compound & symmetry & case & theory & remark & result \\
\hline
Ag & Fm-3m & free-standing 0.98 nm diameter [111] nanowire, 31 atoms per repeat, 300 K, current along the wire & r²SCAN & not checked against measurements & ballistic conductance at E − EF = -0.2 eV 3.86 G₀; ballistic conductance at E − EF = -0.1 eV 6.03 G₀; ballistic conductance at E − EF = +0.1 eV 4.98 G₀; ballistic conductance at E − EF = +0.2 eV 5.09 G₀ \\
silicon (Si) & - & pair made of substitutional boron and the silicon self-interstitial, charge-state-specific ground-state geometry & r²SCAN & - & (+/−) CTL above the VBM 0.63 eV; ∂(ε(+1/-1) − E_VBM)/∂P 13 meV/GPa; shift per unit pressure of the (+1/-1) trap depth measured from the conduction band edge, EC − ET -31 meV/GPa \\
gaseous Se(NMe2)(OH)⁻ & - & doublet, anion of: (dimethylamido)(hydroxo)selenium & ωB97X-D3(BJ) & - & net Hirshfeld charge on the Se atom -0.19 e; dimethylamido ligand charge (Hirshfeld) -0.38 e; Hirshfeld charge on the hydroxyl group -0.43 e; unpaired spin population on selenium from Hirshfeld analysis 0.55; Hirshfeld spin population of the NMe2 group 0.24; Hirshfeld Nα − Nβ for the hydroxo ligand 0.21 \\
clean (110)-oriented RuAl surface & - & surface Ru atom (bonded to 6 Al and 4 Ru, and to O of the adsorbate; level with the adsorbate-free surface's top heavy atom; one of 2 alike) beside intact adsorbed OH, adsorbed at a surface density of 1.00 × 10¹⁴ per cm² & RPBE ΔSCF on r2SCAN+rVV10 geometries & its lab check passed, but had no case like this; its calibration, in a metal, may not carry over & Ru 3d5/2 XPS peak position on a Fermi-referenced binding-energy scale calibrated with one measured line 278.68 eV \\
first intermediate in the aqueous cleavage of the Si-O bond of SiH-O at a corner of the cage Si4O6, whose other corners bear H (a cluster model of hydrogen silsesquioxane) by water (helped by H3PO4) & - & 3 further explicit waters, etchant at 1 mol/L, associative path; at this point: adduct & B3LYP-D4/C-PCM & - & Si–O(leaving group) distance 1.709 angstrom \\
interstitial H in a stack of amorphous HfO2 and amorphous SiO2 between TiN(001) electrodes with 1.7 more O per nm² & - & 10.9 Å from the electrode's outer plane at interface 1 (with the amorphous HfO2) and 1.4 Å from the boundary between the oxides, in the amorphous HfO2, 8.6×10¹³ per cm² & HSE06 & one site in one model & Bader electrons gained by the electrode from the defect -0.52; closest-neighbor bond length of the H atom, to Hf 1.99 angstrom; atoms-in-molecules (AIM) net charge on the hydrogen atom -0.55 e \\
monoclinic hafnium oxide & - & beryllium on the hafnium site, overall spin moment 1 μB when the defect charge is -1, 0 μB when it is -2 & HSE06 & it has rearranged away from the named sites; one charge is never the lowest (negative U); the host also self-traps holes; such energies were too low in their lab check & vertical valence-band-to-defect transition energy, initial charge -1 2.47 eV \\
aluminum (Al) & Fm-3m & freestanding 0.69-nm-thick (111)-oriented thin film, 3 atomic layers thick, top surface covered by an ordered chlorine overlayer at 7.3 atoms nm⁻², T = 300 K, current ∥ [1-21] & RPBE on rescaled r2SCAN geometries & not checked against measurements; partly reconstructed from the ideal cut; the adsorbed atoms are so close that they probably repel and overlap & Sharvin conductance per unit width with EF shifted by -0.2 eV 12.2 G₀/nm; Sharvin conductance per unit width with EF shifted by -0.1 eV 12.6 G₀/nm; Sharvin conductance per unit width with EF shifted by +0.1 eV 13.6 G₀/nm; Sharvin conductance per unit width with EF shifted by +0.2 eV 13.6 G₀/nm \\
W_2/α-cristobalite SiO2(101) with 4.9 single Si–OH groups per nm² & - & lowest-energy isomer identified, without surface reaction & rev-vdW-DF2 & the same calculation in r2SCAN+rVV10 missed its lab check; rests on an intact structure that is metastable against reacting with the surface & binding energy per atom relative to isolated adatoms (positive = bound) 2.60 eV; detachment energy of one atom to an isolated adatom 5.21 eV; excess energy per atom relative to the bulk metal 5.53 eV; cohesive energy per atom of the adsorbed cluster, including its bonding to the surface, vs. free atoms (positive = bound) 3.20 eV \\
glassy InGaZnO4 & - & O atom (bonded to 3 In; 3.21 Å from the defect) at an O vacancy (charge 0; the missing O was bonded to 2 In and 1 Ga; nearest metals In at 1.4 Å, Ga at 1.7 Å, In at 2.2 Å, Ga at 3.7 Å and Ga at 3.7 Å) & r²SCAN & not checked against measurements; a learned potential made the glass; with the core hole its sign may differ & initial-state oxygen 1s core-electron binding energy minus its mean value in the film without defects -0.64 eV; initial-state oxygen 1s core-electron binding energy minus that of the same atom without the defect -0.12 eV \\
gas-phase dissociative ionization e⁻ + allyl → CH2=C=CH2 + H⁺ + 2 e⁻ & - & parent molecule: allyl radical & B2GP-PLYP-D3(BJ)//ωB97X-D3(BJ) & not checked against measurements & reaction threshold energy from thermochemistry at 0 K 15.94 eV \\
copper (Cu) & Fm-3m & Mg_Cu-B_i pair, separated by 2.90 Å, 3 host atoms adjacent to both, 6 Cu around B, 108-site supercell & r²SCAN & - & d_min(B-Cu) 1.94 angstrom \\
bare C54-phase TiSi2(001) & - & reaction Mo(cht)(CO)3 → C10H7MoO3* + H* (by C-H scission; Mo(cht)(CO)3 = tricarbonyl(cycloheptatriene)molybdenum), supercell area of 1.57 nm² & r2SCAN+rVV10 & other bonds change too; the slab has a lower form & dTS(C–H) of the bond cleaved in the reaction 1.67 angstrom; lower bound on ν_imag of the transition state 1145 cm^-1; ZPE(TS) − ZPE(separated reactants) -0.20 eV \\
stepped Si(001)-(2×1) with rebonded SB steps, H-terminated except at the reaction site & - & reaction SiHCl3(g) → SiHCl2* + Cl* (dissociative adsorption) at two neighbouring rebonded atoms at a step's foot (bare Ge and bare Ge), surface supercell of 4.73 nm² & transition-state theory on RPBE//r2SCAN+rVV10 & r2SCAN+rVV10 missed its lab check on barriers & log10 of the gas-surface reaction rate in s⁻¹ per free site at a reactant gas pressure of 1 Torr and 400 °C -2.5; log10 of the gas-surface reaction rate in s⁻¹ per free site at a reactant gas pressure of 1 Torr and 600 °C -1.6; log10 of the gas-surface reaction rate in s⁻¹ per free site at a reactant gas pressure of 1 Torr and 800 °C -0.9; log10 of the gas-surface reaction rate in s⁻¹ per free site at a reactant gas pressure of 1 Torr and 1000 °C -0.5 \\
the reaction Al(CH3)2* + MoF6* → Al(CH3)2F* + MoF5* on Mo(110) & - & - & r2SCAN+rVV10//rev-vdW-DF2 & this method puts whole depositions too far uphill; an adsorbed state has a lower form, perhaps behind a barrier; a pose with a barely broken bond is lower & reaction energy relative to isolated adsorbed species, without coadsorbate interactions -2.30 eV \\
4H-silicon carbide & - & pair made of an interstitial oxygen atom and an interstitial oxygen atom, 4H phase, q = 0, C lattice site with 4 C–Si distances of 1.88–1.90 Å & r²SCAN & - & C Bader charge (one atom, 0.9 Å from the defect center) -0.28 e; Si Bader charge (one atom, 1.5 Å from the defect center) 2.86 e; average partial charge from Bader analysis of 2 silicon atoms 2.4 Å away from the defect center 2.74 e; average partial charge from Bader analysis of 2 carbon atoms 2.6 Å away from the defect center -2.71 e; Si Bader charge (one atom, 2.7 Å from the defect center) 2.84 e; C Bader charge (one atom, 2.9 Å from the defect center) -2.71 e \\